DFT results

## SnCrO₂ (space group R-3m), N_{O} defect, 1 out of 14
PBEsol results
DOS within ~0.4 eV of EF: 0.300 states/eV per atom
spin polarization near the Fermi level: 62.78 %
largest single-site spin moment (m_max): 2.524 Bohr magnetons

## SnHfO₄ (space group Pmmm), v_{Hf}× defect (site 2 of 2), 24-atom host supercell
r2SCAN results
total spin moment ms of the cell: 4 Bohr magnetons
largest single-site spin moment (m_max): 0.733 Bohr magnetons

## ZnCu₃Ni₄ (space group I4/mmm), Al_{Zn} defect, 1 out of 4
PBEsol results
ΔE_sub: -1.30 eV

## FeSeS (space group P2₁/c), (010) facet, 13.8 Å thick
HISS results
electron affinity (EA): 3.73 eV

## Cd₂OS (space group Cm)
HISS results
theoretical minimum direct energy gap: 1.696 eV

## V₂BeO₆ (space group C2), Va_{O}× defect (site 1 of 3), 36-atom host supercell
r2SCAN results
remark: doubtful: differences from other cells or methods may come from unequal k-meshes, smearings or other settings
largest single-site spin moment (m_max): 0.754 Bohr magnetons

## BaAg2SiSTe3 (space group Cm)
optB88-vdW results
theoretical widest DOS gap near the Fermi level EF: 0.706 eV
theoretical energy gap between occupied and unoccupied states: 0.706 eV

## AuCu₇ (space group P-6m2)
BEEF-vdW results
DOS within ~0.4 eV of EF: 0.311 states/eV per atom

## Sn₃Cu₄AgNi₈ (space group Pmmm), Mn_{Ni} defect (next to 2 Ag, 4 Cu, 4 Ni and 2 Sn), 1 out of 16
PET-OMat-S (machine-learned potential) results
ΔE_sub: 0.29 eV

## Cd2HgS2Te (space group Imm2), (100) surface, 12.9 Å film
Stillinger-Weber (force field) results
surface energy σ: 0.70 J/m^2

## MnCr₅Ta₆ (space group Immm), (001) facet, 6.5 Å thick
HSE06 results
DOS within ~0.2 eV of EF: 0.603 states/eV per atom
largest single-site spin moment (m_max): 3.043 Bohr magnetons

## Bi₃In₂Ca₂ (space group C2/m)
HSE06 results
DOS within ~0.2 eV of EF: 0.196 states/eV per atom

## Ruddlesden-Popper ZrBa₂O₄ (space group I4/mmm), Ag_{Zr} defect, 1 out of 5
r2SCAN results
ΔE_sub: 11.84 eV

## V (space group Im-3m), As substituting for V, 1 in 32
BEEF-vdW results
ΔE_sub: -1.23 eV

## Ti8Zn (space group I4/mmm), (001) surface, 5.9 Å film
r2SCAN results
average nearest-neighbour interatomic distance: 2.728 Å
extent of the slab's atomic coordinates along the surface normal: 3.691 Å
shortest nearest-neighbor distance: 2.706 Å

## InZnNi₄Hf₂, film with its surfaces parallel to the (10-10) planes, around 7 Å in thickness
HSE06 results
theoretical Eg: 0.00 eV

## bixbyite Gd₂O₃, Cd_{Gd} defect (site 2 of 2), 1 out of 16
r2SCAN results
ΔE_sub: 8.01 eV

## InGa6AsSb6 (space group Cm), neutral Ga vacancy (site 2 of 6), 42-atom cell
HSE06 results
theoretical widest DOS gap near the Fermi level EF: 0.561 eV
theoretical energy gap between occupied and unoccupied states: 0.000 eV

## Nb₂MgS₄ (space group Pnnm)
PBEsol results
atomic volume: 17.6 Å3/atom

## ordered PbS₀.₄Se₀.₆ (space group Immm), (010) facet, 12.1 Å thick
HSE06 results
theoretical Eg: 1.69 eV

## V₂Zr (space group P6₃/mmc), Mo_{V} defect (site 2 of 2), 1 out of 24
HSE06 results
ΔE_sub: -1.14 eV

## Ni₂TaTiSi₂ (space group Amm2), v_{Si}× defect (14-fold site), 24-atom simulation cell, with respect to the elemental phases
PBEsol results
formation energy E_f: 2.24 eV

## GaAuBa₄ (space group P4/mmm), La_{Ba} defect (next to 5 Ba and 4 Ga), 1 out of 16
PET-MAD-S 1.6 (machine-learned potential) results
ΔE_sub: -0.01 eV

## WZnCd₂O₆ (space group P2₁/c)
HSE06 results
unit-cell parameter a: 5.364 Å
b: 5.497 Å
c lattice constant: 9.457 Å
ρ_calc: 8.231 g/cc
average nearest-neighbour interatomic distance: 1.998 Å
cell angle beta (conventional cell): 124.4 deg